When CsIn3Ga2O8 (space group R-3m) is calculated with r²SCAN, the enthalpy of formation is -1.85 eV per atom.
When L12 FePt3 (space group Pm-3m) is calculated with r²SCAN, the theoretical density is 18.17 g/cm^3, the energy relative to the most stable decomposition products is -32 meV atom⁻¹, the atomisation energy per atom is 5.73 eV per atom and the DOS(EF) is 0.73 per eV per atom. When it is measured, the density is 18.41 g/cm³ (isoferroplatinum, calculated from X-ray cell).
When Ni5Pt3 (space group P2/m) is calculated with r²SCAN, the maximum local magnetic moment is 0.97 μ_B, the magnetisation μ0M is 0.60 T, the magnitude of the spin polarisation P at the Fermi energy is 50 % and the energy of the lowest non-ferromagnetic order relative to the ferromagnetic state is 72 meV per magnetic atom.
We ran r²SCAN+rVV10 on Cs4ZnTe5 (space group C2/c) and found that its atomic volume is 42.1 A^3/atom.
When LuFeCo (space group Imma) is calculated with r²SCAN, the G is 58 GPa and the Young modulus is 150 GPa.
We ran r²SCAN+rVV10 on the (001) Ba28In24OSe19 surface (space group Cm) and found that its surface energy γ is 0.36 J/m^2.
When TiTa2Co2CuInSn2 (space group Imm2) is calculated with r²SCAN, the theoretical direct gap Eg^dir is 0.75 eV.
When SiS2 (space group C2/c) is calculated with r²SCAN, the enthalpy of formation is -0.73 eV per atom. Experiment gives SiS2 (Ibam) a formation enthalpy of -250.6 kJ/mol (298 K).